Computed values

Q: What does r2SCAN+rVV10 give for an unsupported (100) nanosheet comprising 8 cationic layers of t-Hf₀.₅Zr₀.₅O₂ (P42/nmc) (indexed on a 3.6 × 3.6 × 5.2 Å cell, Hf and Zr in alternate planes, with 1 × (3 O replaced by 2 N) on each face per 37 Å² cell) (remark: not checked against measurements; it may have no barrier to the lower form; only metastable)?
A: The surface stress f along the 5.18 Å cell axis (f > 0 for tension) is -2.12 N/m, the in-plane surface stress normal to the 5.18 Å lattice vector (positive = tensile) is 4.31 N/m and the magnitude of the surface shear stress along the 5.18 Å cell edge is 0.20 N/m.